With PBEsol + spin-orbit coupling, we obtain for ThCr2Si2-type YIr2Si2 a (1/ρ)(dρ/dT) at 300 K of 0.38 % per K, a specific electrical resistance at 77 K of 2.7 μΩ cm, an electrical resistivity ρ at 300 K of a 8 nm wire oriented along the most favourable of the three axes of 21 μΩ cm, a 300 K current-weighted mean free path of conduction electrons of 9.7 nm, a transport relaxation time τtr (Drude model, 300 K) of 14 fs and a κe (Wiedemann–Franz, 300 K) of 39 W/(m K). Calculations on cubic Laves phase LuIr2 with PBEsol + spin-orbit coupling yield a (1/ρ)(dρ/dT) at 300 K of 0.35 % per K, a specific electrical resistance at 77 K of 25 μΩ cm, an electrical resistivity ρ at 300 K of a 8 nm wire oriented along the most favourable of the three axes of 170 μΩ cm, a 300 K current-weighted mean free path of conduction electrons of 2.6 nm, a transport relaxation time τtr (Drude model, 300 K) of 7.3 fs and a κe (Wiedemann–Franz, 300 K) of 5.6 W/(m K). Calculations on delta-yttrium(II) hydride (space group Fm-3m) with r2SCAN yield a (1/ρ)(dρ/dT) at 300 K of 0.41 % per K, a specific electrical resistance at 77 K of 2.1 μΩ cm, an electrical resistivity ρ at 300 K of a 8 nm wire oriented along the most favourable of the three axes of 27 μΩ cm, a 300 K current-weighted mean free path of conduction electrons of 9.6 nm, a transport relaxation time τtr (Drude model, 300 K) of 14 fs and a κe (Wiedemann–Franz, 300 K) of 46 W/(m K). Calculations on trigonal C2 Sc1 Sn2 Zr3 (space group P3m1) with PBEsol + spin-orbit coupling yield a (1/ρ)(dρ/dT) at 300 K of 0.39 % per K, a specific electrical resistance at 77 K of 2.9 μΩ cm, an electrical resistivity ρ at 300 K of a 8 nm wire oriented along the most favourable of the three axes of 26 μΩ cm, a 300 K current-weighted mean free path of conduction electrons of 8.6 nm, a transport relaxation time τtr (Drude model, 300 K) of 15 fs and a κe (Wiedemann–Franz, 300 K) of 35 W/(m K). With r2SCAN, we obtain for BiCu3Se4 (space group I-42m) a (1/ρ)(dρ/dT) at 300 K of 0.35 % per K, a specific electrical resistance at 77 K of 13 μΩ cm, an electrical resistivity ρ at 300 K of a 8 nm wire oriented along the most favourable of the three axes of 89 μΩ cm, a 300 K current-weighted mean free path of conduction electrons of 4.0 nm, a transport relaxation time τtr (Drude model, 300 K) of 11 fs and a κe (Wiedemann–Franz, 300 K) of 11 W/(m K). Calculations on LaPt2Zn2 (space group I4/mmm) with PBEsol + spin-orbit coupling yield a (1/ρ)(dρ/dT) at 300 K of 0.34 % per K, a specific electrical resistance at 77 K of 5.6 μΩ cm, an electrical resistivity ρ at 300 K of a 8 nm wire oriented along the most favourable of the three axes of 35 μΩ cm, a 300 K current-weighted mean free path of conduction electrons of 6.0 nm, a transport relaxation time τtr (Drude model, 300 K) of 8.7 fs and a κe (Wiedemann–Franz, 300 K) of 29 W/(m K). With r2SCAN, we obtain for orthorhombic Ge1 Ni1 Y1 (space group Pnma) a (1/ρ)(dρ/dT) at 300 K of 0.36 % per K, a specific electrical resistance at 77 K of 6.5 μΩ cm, an electrical resistivity ρ at 300 K of a 8 nm wire oriented along the most favourable of the three axes of 39 μΩ cm, a 300 K current-weighted mean free path of conduction electrons of 4.9 nm, a transport relaxation time τtr (Drude model, 300 K) of 9.6 fs and a κe (Wiedemann–Franz, 300 K) of 19 W/(m K). Calculations on orthorhombic Cu1 V3 (space group Cmmm) with r2SCAN yield a (1/ρ)(dρ/dT) at 300 K of 0.39 % per K, a specific electrical resistance at 77 K of 2.8 μΩ cm, an electrical resistivity ρ at 300 K of a 8 nm wire oriented along the most favourable of the three axes of 30 μΩ cm, a 300 K current-weighted mean free path of conduction electrons of 3.5 nm, a transport relaxation time τtr (Drude model, 300 K) of 6.9 fs and a κe (Wiedemann–Franz, 300 K) of 28 W/(m K). Calculations on Sr2Ir (space group Fm-3m) with r2SCAN yield a (1/ρ)(dρ/dT) at 300 K of 0.34 % per K, a specific electrical resistance at 77 K of 9.5 μΩ cm, an electrical resistivity ρ at 300 K of a 8 nm wire oriented along the most favourable of the three axes of 56 μΩ cm, a 300 K current-weighted mean free path of conduction electrons of 4.5 nm, a transport relaxation time τtr (Drude model, 300 K) of 9.9 fs and a κe (Wiedemann–Franz, 300 K) of 17 W/(m K). With r2SCAN, we obtain for Ag5Al3 (space group C2/m) a (1/ρ)(dρ/dT) at 300 K of 0.36 % per K, a specific electrical resistance at 77 K of 1.2 μΩ cm, an electrical resistivity ρ at 300 K of a 8 nm wire oriented along the most favourable of the three axes of 18 μΩ cm, a 300 K current-weighted mean free path of conduction electrons of 18 nm, a transport relaxation time τtr (Drude model, 300 K) of 15 fs and a κe (Wiedemann–Franz, 300 K) of 98 W/(m K). Calculations on tetragonal Pd1 Pt2 Zn3 (space group P4/mmm) with r2SCAN yield a (1/ρ)(dρ/dT) at 300 K of 0.35 % per K, a specific electrical resistance at 77 K of 0.66 μΩ cm, an electrical resistivity ρ at 300 K of a 8 nm wire oriented along the most favourable of the three axes of 14 μΩ cm, a 300 K current-weighted mean free path of conduction electrons of 35 nm, a transport relaxation time τtr (Drude model, 300 K) of 26 fs and a κe (Wiedemann–Franz, 300 K) of 210 W/(m K). Calculations on BaCuIn2Sn (space group I4mm) with PBEsol + spin-orbit coupling yield a (1/ρ)(dρ/dT) at 300 K of 0.34 % per K, a specific electrical resistance at 77 K of 4.3 μΩ cm, an electrical resistivity ρ at 300 K of a 8 nm wire oriented along the most favourable of the three axes of 36 μΩ cm, a 300 K current-weighted mean free path of conduction electrons of 9.1 nm, a transport relaxation time τtr (Drude model, 300 K) of 11 fs and a κe (Wiedemann–Franz, 300 K) of 35 W/(m K). With PBEsol + spin-orbit coupling, we obtain for Ni3In2Sn (space group P6/mmm) a (1/ρ)(dρ/dT) at 300 K of 0.36 % per K, a specific electrical resistance at 77 K of 1.6 μΩ cm, an electrical resistivity ρ at 300 K of a 8 nm wire oriented along the most favourable of the three axes of 12 μΩ cm, a 300 K current-weighted mean free path of conduction electrons of 14 nm, a transport relaxation time τtr (Drude model, 300 K) of 21 fs and a κe (Wiedemann–Franz, 300 K) of 75 W/(m K). With PBEsol + spin-orbit coupling, we obtain for monoclinic Bi2 Ni1 (space group C2/m) a (1/ρ)(dρ/dT) at 300 K of 0.34 % per K, a specific electrical resistance at 77 K of 10 μΩ cm, an electrical resistivity ρ at 300 K of a 8 nm wire oriented along the most favourable of the three axes of 45 μΩ cm, a 300 K current-weighted mean free path of conduction electrons of 4.4 nm, a transport relaxation time τtr (Drude model, 300 K) of 8.4 fs and a κe (Wiedemann–Franz, 300 K) of 16 W/(m K). Calculations on YMg2 Laves phase with r2SCAN yield a (1/ρ)(dρ/dT) at 300 K of 0.35 % per K, a specific electrical resistance at 77 K of 7.2 μΩ cm, an electrical resistivity ρ at 300 K of a 8 nm wire oriented along the most favourable of the three axes of 55 μΩ cm, a 300 K current-weighted mean free path of conduction electrons of 4.4 nm, a transport relaxation time τtr (Drude model, 300 K) of 11 fs and a κe (Wiedemann–Franz, 300 K) of 18 W/(m K). With r2SCAN, we obtain for Y4Rh7Sn6 (space group Im-3m) a (1/ρ)(dρ/dT) at 300 K of 0.35 % per K, a specific electrical resistance at 77 K of 7.0 μΩ cm, an electrical resistivity ρ at 300 K of a 8 nm wire oriented along the most favourable of the three axes of 61 μΩ cm, a 300 K current-weighted mean free path of conduction electrons of 6.7 nm, a transport relaxation time τtr (Drude model, 300 K) of 15 fs and a κe (Wiedemann–Franz, 300 K) of 19 W/(m K). Calculations on hexagonal Ru1 Te2 Zr6 (space group P-62m) with r2SCAN yield a (1/ρ)(dρ/dT) at 300 K of 0.35 % per K, a specific electrical resistance at 77 K of 12 μΩ cm, an electrical resistivity ρ at 300 K of a 8 nm wire oriented along the most favourable of the three axes of 35 μΩ cm, a 300 K current-weighted mean free path of conduction electrons of 3.1 nm, a transport relaxation time τtr (Drude model, 300 K) of 6.2 fs and a κe (Wiedemann–Franz, 300 K) of 12 W/(m K). With PBEsol + spin-orbit coupling, we obtain for CaSn3 (space group Pm-3m) a (1/ρ)(dρ/dT) at 300 K of 0.34 % per K, a specific electrical resistance at 77 K of 4.7 μΩ cm, an electrical resistivity ρ at 300 K of a 8 nm wire oriented along the most favourable of the three axes of 45 μΩ cm, a 300 K current-weighted mean free path of conduction electrons of 10 nm, a transport relaxation time τtr (Drude model, 300 K) of 9.7 fs and a κe (Wiedemann–Franz, 300 K) of 33 W/(m K). Calculations on tetragonal Nb2 Rh1 Zr2 (space group I4/mmm) with r2SCAN yield a (1/ρ)(dρ/dT) at 300 K of 0.36 % per K, a specific electrical resistance at 77 K of 5.6 μΩ cm, an electrical resistivity ρ at 300 K of a 8 nm wire oriented along the most favourable of the three axes of 36 μΩ cm, a 300 K current-weighted mean free path of conduction electrons of 3.1 nm, a transport relaxation time τtr (Drude model, 300 K) of 6.4 fs and a κe (Wiedemann–Franz, 300 K) of 21 W/(m K). With r2SCAN, we obtain for monoclinic C3 Hf2 Zr2 (space group C2/m) a (1/ρ)(dρ/dT) at 300 K of 0.46 % per K, a specific electrical resistance at 77 K of 2.1 μΩ cm, an electrical resistivity ρ at 300 K of a 8 nm wire oriented along the most favourable of the three axes of 28 μΩ cm, a 300 K current-weighted mean free path of conduction electrons of 8.2 nm, a transport relaxation time τtr (Drude model, 300 K) of 15 fs and a κe (Wiedemann–Franz, 300 K) of 31 W/(m K). Calculations on hexagonal In1 Lu1 Pt1 (space group P-62m) with r2SCAN yield a (1/ρ)(dρ/dT) at 300 K of 0.34 % per K, a specific electrical resistance at 77 K of 7.3 μΩ cm, an electrical resistivity ρ at 300 K of a 8 nm wire oriented along the most favourable of the three axes of 25 μΩ cm, a 300 K current-weighted mean free path of conduction electrons of 5.2 nm, a transport relaxation time τtr (Drude model, 300 K) of 8.0 fs and a κe (Wiedemann–Franz, 300 K) of 21 W/(m K). Calculations on YPd5As (space group P4/mmm) with r2SCAN yield a (1/ρ)(dρ/dT) at 300 K of 0.35 % per K, a specific electrical resistance at 77 K of 3.7 μΩ cm, an electrical resistivity ρ at 300 K of a 8 nm wire oriented along the most favourable of the three axes of 46 μΩ cm, a 300 K current-weighted mean free path of conduction electrons of 17 nm, a transport relaxation time τtr (Drude model, 300 K) of 23 fs and a κe (Wiedemann–Franz, 300 K) of 35 W/(m K). With r2SCAN, we obtain for tetragonal Ge1 S4 Sc5 (space group I4/m) a (1/ρ)(dρ/dT) at 300 K of 0.38 % per K, a specific electrical resistance at 77 K of 2.8 μΩ cm, an electrical resistivity ρ at 300 K of a 8 nm wire oriented along the most favourable of the three axes of 34 μΩ cm, a 300 K current-weighted mean free path of conduction electrons of 5.8 nm, a transport relaxation time τtr (Drude model, 300 K) of 8.6 fs and a κe (Wiedemann–Franz, 300 K) of 30 W/(m K). Calculations on tetragonal Ga1 Ni4 Sc5 (space group P4/mmm) with r2SCAN yield a (1/ρ)(dρ/dT) at 300 K of 0.35 % per K, a specific electrical resistance at 77 K of 3.1 μΩ cm, an electrical resistivity ρ at 300 K of a 8 nm wire oriented along the most favourable of the three axes of 19 μΩ cm, a 300 K current-weighted mean free path of conduction electrons of 6.0 nm, a transport relaxation time τtr (Drude model, 300 K) of 11 fs and a κe (Wiedemann–Franz, 300 K) of 44 W/(m K). With r2SCAN, we obtain for orthorhombic Hf1 N3 Ti2 (space group Immm) a (1/ρ)(dρ/dT) at 300 K of 0.41 % per K, a specific electrical resistance at 77 K of 2.5 μΩ cm, an electrical resistivity ρ at 300 K of a 8 nm wire oriented along the most favourable of the three axes of 28 μΩ cm, a 300 K current-weighted mean free path of conduction electrons of 3.3 nm, a transport relaxation time τtr (Drude model, 300 K) of 4.3 fs and a κe (Wiedemann–Franz, 300 K) of 32 W/(m K). Calculations on monoclinic La1 Ru1 Si2 (space group P21/m) with r2SCAN yield a (1/ρ)(dρ/dT) at 300 K of 0.38 % per K, a specific electrical resistance at 77 K of 6.0 μΩ cm, an electrical resistivity ρ at 300 K of a 8 nm wire oriented along the most favourable of the three axes of 58 μΩ cm, a 300 K current-weighted mean free path of conduction electrons of 5.7 nm, a transport relaxation time τtr (Drude model, 300 K) of 9.5 fs and a κe (Wiedemann–Franz, 300 K) of 17 W/(m K). Calculations on orthorhombic B6 V5 (space group Cmmm) with r2SCAN yield a (1/ρ)(dρ/dT) at 300 K of 0.49 % per K, a specific electrical resistance at 77 K of 0.45 μΩ cm, an electrical resistivity ρ at 300 K of a 8 nm wire oriented along the most favourable of the three axes of 21 μΩ cm, a 300 K current-weighted mean free path of conduction electrons of 10 nm, a transport relaxation time τtr (Drude model, 300 K) of 22 fs and a κe (Wiedemann–Franz, 300 K) of 58 W/(m K). With r2SCAN, we obtain for Dy2Al3Si2 (space group C2/m) a (1/ρ)(dρ/dT) at 300 K of 0.39 % per K, a specific electrical resistance at 77 K of 1.8 μΩ cm, an electrical resistivity ρ at 300 K of a 8 nm wire oriented along the most favourable of the three axes of 39 μΩ cm, a 300 K current-weighted mean free path of conduction electrons of 14 nm, a transport relaxation time τtr (Drude model, 300 K) of 17 fs and a κe (Wiedemann–Franz, 300 K) of 47 W/(m K). Calculations on tetragonal Ir5 Sn7 (space group I4mm) with r2SCAN yield a (1/ρ)(dρ/dT) at 300 K of 0.35 % per K, a specific electrical resistance at 77 K of 13 μΩ cm, an electrical resistivity ρ at 300 K of a 8 nm wire oriented along the most favourable of the three axes of 82 μΩ cm, a 300 K current-weighted mean free path of conduction electrons of 5.1 nm, a transport relaxation time τtr (Drude model, 300 K) of 11 fs and a κe (Wiedemann–Franz, 300 K) of 12 W/(m K). With r2SCAN, we obtain for ScCu2 (space group I4/mmm) a (1/ρ)(dρ/dT) at 300 K of 0.36 % per K, a specific electrical resistance at 77 K of 2.1 μΩ cm, an electrical resistivity ρ at 300 K of a 8 nm wire oriented along the most favourable of the three axes of 24 μΩ cm, a 300 K current-weighted mean free path of conduction electrons of 12 nm, a transport relaxation time τtr (Drude model, 300 K) of 17 fs and a κe (Wiedemann–Franz, 300 K) of 58 W/(m K). With r2SCAN, we obtain for Zr4SiN2 (space group Cmcm) a (1/ρ)(dρ/dT) at 300 K of 0.41 % per K, a specific electrical resistance at 77 K of 7.4 μΩ cm, an electrical resistivity ρ at 300 K of a 8 nm wire oriented along the most favourable of the three axes of 57 μΩ cm, a 300 K current-weighted mean free path of conduction electrons of 3.6 nm, a transport relaxation time τtr (Drude model, 300 K) of 8.7 fs and a κe (Wiedemann–Franz, 300 K) of 11 W/(m K). With r2SCAN, we obtain for hexagonal Al1 C1 N2 Ti4 (space group P63/mmc) a (1/ρ)(dρ/dT) at 300 K of 0.48 % per K, a specific electrical resistance at 77 K of 4.7 μΩ cm, an electrical resistivity ρ at 300 K of a 8 nm wire oriented along the most favourable of the three axes of 110 μΩ cm, a 300 K current-weighted mean free path of conduction electrons of 3.2 nm, a transport relaxation time τtr (Drude model, 300 K) of 12 fs and a κe (Wiedemann–Franz, 300 K) of 7.6 W/(m K).